Simulation summary

Task: estimate the DFT-PBE result for TiVO4 (I-4m2).
Answer: energy of formation -2.67 eV per atom